DFT results

Li3Lu3SeS5 in Cm | PET-MAD-S 1.6 (machine-learned potential) | Hill shear modulus 34.72 GPa | isotropic Young's modulus in the Voigt–Reuss–Hill (VRH) scheme 85.35 GPa | ω_max(Γ) of the simulation cell 292.4 1/cm | energy of mixing ΔE_mix (reference states: LiLuS2 and LiLuSe2, both in space group R-3m) 3.218 meV/atom | ν_VRH 0.229 | speed of sound (longitudinal, polycrystalline) 4.240 km/s
PdCu19 in P4/mmm | MACE-MPA-0 (machine-learned potential) | Hill shear modulus 48.02 GPa | isotropic Young's modulus in the Voigt–Reuss–Hill (VRH) scheme 128.7 GPa | elastic constant C11 165.6 GPa | elastic constant C12 118.0 GPa | elastic constant C13 119.3 GPa | elastic constant C33 160.3 GPa
Rb2NaLiCu2As2 in Pm | DFT (r2SCAN) | Hill shear modulus 10.54 GPa | isotropic Young's modulus in the Voigt–Reuss–Hill (VRH) scheme 27.19 GPa | energy of mixing ΔE_mix (reference states: RbNaCuAs and RbLiCuAs, both in space group P21/m) 14.72 meV/atom | ν_VRH 0.289 | speed of sound (longitudinal, polycrystalline) 3.109 km/s | aggregate shear-wave velocity V_S 1.693 km/s
Sn2As2Te5 in P-3m1 | rVV10 | Hill shear modulus 25.10 GPa | isotropic Young's modulus in the Voigt–Reuss–Hill (VRH) scheme 62.38 GPa | elastic constant C11 80.16 GPa | elastic constant C12 20.53 GPa
BaH2TeO2F4 in Pmn21 | SevenNet-0 (machine-learned potential) | Hill shear modulus 17.65 GPa | isotropic Young's modulus in the Voigt–Reuss–Hill (VRH) scheme 45.63 GPa | ν_VRH 0.293 | speed of sound (longitudinal, polycrystalline) 3.697 km/s | aggregate shear-wave velocity V_S 2.001 km/s | Debye temperature from elastic constants 275.0 K
CaMn2NP in Cmcm | PET-OMat-S (machine-learned potential) | Hill shear modulus 78.03 GPa | isotropic Young's modulus in the Voigt–Reuss–Hill (VRH) scheme 195.4 GPa | ν_VRH 0.252 | speed of sound (longitudinal, polycrystalline) 6.840 km/s | aggregate shear-wave velocity V_S 3.938 km/s | Debye temperature from elastic constants 555.6 K
AgCu5 in P4/mmm | MACE-MPA-0 (machine-learned potential) | Hill shear modulus 41.23 GPa | isotropic Young's modulus in the Voigt–Reuss–Hill (VRH) scheme 110.9 GPa | elastic constant C11 186.3 GPa | elastic constant C12 67.96 GPa | elastic constant C13 109.5 GPa | elastic constant C33 132.3 GPa
Cs2BaThS4 in P2/m | MACE-MPA-0 (machine-learned potential) | Hill shear modulus 17.17 GPa | isotropic Young's modulus in the Voigt–Reuss–Hill (VRH) scheme 43.72 GPa | ν_VRH 0.273
BaSr2CaS4 in Cmmm | PET-OMat-S (machine-learned potential) | Hill shear modulus 30.45 GPa | isotropic Young's modulus in the Voigt–Reuss–Hill (VRH) scheme 75.33 GPa | ω_max(Γ) of the simulation cell 243.8 1/cm | energy of mixing ΔE_mix (reference states: Sr3CaS4 and Ba3CaS4, both in space group Cmmm) -1.205 meV/atom | ν_VRH 0.237 | speed of sound (longitudinal, polycrystalline) 4.983 km/s
CoNi2 in I41/amd | PET-OMat-S (machine-learned potential) | Hill shear modulus 95.90 GPa | isotropic Young's modulus in the Voigt–Reuss–Hill (VRH) scheme 245.9 GPa | elastic constant C11 265.4 GPa | elastic constant C12 141.6 GPa | elastic constant C13 153.2 GPa | elastic constant C33 267.1 GPa
MgCuP in P4/nmm | PET-OMat-S (machine-learned potential) | Hill shear modulus 45.52 GPa | isotropic Young's modulus in the Voigt–Reuss–Hill (VRH) scheme 117.3 GPa | elastic constant C11 177.4 GPa | elastic constant C12 26.77 GPa | elastic constant C13 66.73 GPa | elastic constant C33 160.0 GPa
NiPd7B4 in Cm | MACE-MPA-0 (machine-learned potential) | Hill shear modulus 48.90 GPa | isotropic Young's modulus in the Voigt–Reuss–Hill (VRH) scheme 134.2 GPa | ω_max(Γ) of the simulation cell 594.4 1/cm | ν_VRH 0.372 | speed of sound (longitudinal, polycrystalline) 5.106 km/s | aggregate shear-wave velocity V_S 2.305 km/s
K2CuO2 in I4/mmm | SevenNet-0 (machine-learned potential) | Hill shear modulus 13.09 GPa | isotropic Young's modulus in the Voigt–Reuss–Hill (VRH) scheme 34.41 GPa | elastic constant C11 41.28 GPa | elastic constant C12 19.65 GPa | elastic constant C13 20.96 GPa | elastic constant C33 87.84 GPa
In2AlN2As in Imm2 | SevenNet-0 (machine-learned potential) | Hill shear modulus 26.99 GPa | isotropic Young's modulus in the Voigt–Reuss–Hill (VRH) scheme 72.94 GPa | ν_VRH 0.351 | Vickers hardness (empirical model) 4.075 GPa | speed of sound (longitudinal, polycrystalline) 4.594 km/s | aggregate shear-wave velocity V_S 2.199 km/s
Ba3Sr2CaO6 in P-62m | SevenNet-0 (machine-learned potential) | Hill shear modulus 30.45 GPa | isotropic Young's modulus in the Voigt–Reuss–Hill (VRH) scheme 80.07 GPa | ω_max(Γ) of the simulation cell 415.4 1/cm | energy of mixing ΔE_mix (reference states: BaSrO2 and BaCaO2, both in space group P-6m2) 1.466 meV/atom | ν_VRH 0.315 | speed of sound (longitudinal, polycrystalline) 4.629 km/s
Hg3ZnSeTe3 in Pmm2 | DFT (r2SCAN) | Hill shear modulus 15.58 GPa | isotropic Young's modulus in the Voigt–Reuss–Hill (VRH) scheme 41.87 GPa | ν_VRH 0.343 | speed of sound (longitudinal, polycrystalline) 2.993 km/s | aggregate shear-wave velocity V_S 1.462 km/s | Debye temperature from elastic constants 153.8 K
Na2LiRh3S6 in R-3 | PET-OMat-S (machine-learned potential) | Hill shear modulus 33.53 GPa | isotropic Young's modulus in the Voigt–Reuss–Hill (VRH) scheme 86.37 GPa | ω_max(Γ) of the simulation cell 338.9 1/cm | energy of mixing ΔE_mix (reference states: LiRhS2 and NaRhS2, both in space group P-3m1) 13.91 meV/atom | ν_VRH 0.288 | speed of sound (longitudinal, polycrystalline) 5.077 km/s
Rb2SSe2 in Cmc21 | PET-OMat-S (machine-learned potential) | Hill shear modulus 5.90 GPa | isotropic Young's modulus in the Voigt–Reuss–Hill (VRH) scheme 15.04 GPa | ω_max(Γ) of the simulation cell 339.2 1/cm | ν_VRH 0.275 | speed of sound (longitudinal, polycrystalline) 2.373 km/s | aggregate shear-wave velocity V_S 1.322 km/s
Pd2Ge3 in Pnma | SevenNet-0 (machine-learned potential) (remark: doubtful: it relaxed to a cell whose proportions differ from the given one's by over 8%) | Hill shear modulus 19.90 GPa | isotropic Young's modulus in the Voigt–Reuss–Hill (VRH) scheme 55.80 GPa | ν_VRH 0.402
RbVN2 in Fd-3m | vdW-DF3-opt1 | Hill shear modulus 37.52 GPa | isotropic Young's modulus in the Voigt–Reuss–Hill (VRH) scheme 101.4 GPa | elastic constant C11 143.7 GPa | elastic constant C12 97.87 GPa
HfCrRuAl in F-43m | DFT (PBEsol) | Hill shear modulus 99.80 GPa | isotropic Young's modulus in the Voigt–Reuss–Hill (VRH) scheme 252.1 GPa | elastic constant C11 285.0 GPa | elastic constant C12 123.5 GPa | elastic constant C44 115.0 GPa | maximum spin magnetic moment on a single atom 2.822 μB
HfCrAs in P-62m | MACE-MPA-0 (machine-learned potential) (remark: doubtful: it relaxed to a cell whose proportions differ from the given one's by over 8%) | Hill shear modulus 72.22 GPa | isotropic Young's modulus in the Voigt–Reuss–Hill (VRH) scheme 188.3 GPa | elastic constant C11 260.1 GPa | elastic constant C12 120.6 GPa | elastic constant C13 120.6 GPa | elastic constant C33 204.2 GPa
NbVMoSi in Ama2 | PET-OMat-S (machine-learned potential) | Hill shear modulus 97.49 GPa | isotropic Young's modulus in the Voigt–Reuss–Hill (VRH) scheme 250.0 GPa | ω_max(Γ) of the simulation cell 310.5 1/cm | energy of mixing ΔE_mix (reference states: V2MoSi and Nb2MoSi, both in space group P42/mmc) 18.74 meV/atom | ν_VRH 0.282 | speed of sound (longitudinal, polycrystalline) 6.553 km/s
MgZrIrIn in F-43m | MACE-MPA-0 (machine-learned potential) | Hill shear modulus 58.57 GPa | isotropic Young's modulus in the Voigt–Reuss–Hill (VRH) scheme 155.1 GPa | elastic constant C11 183.0 GPa | elastic constant C12 129.3 GPa | elastic constant C44 98.09 GPa | ν_VRH 0.324